Simulation summary

Within rVV10, monoclinic AlSc2GaIn2N6 (No. 8) (remark: doubtful: it includes the strain energy of another functional's geometry) is found to have a mixing energy relative to In2GaAl3N6 and In2GaSc3N6 in the P31m structure of -4.706 meV per atom.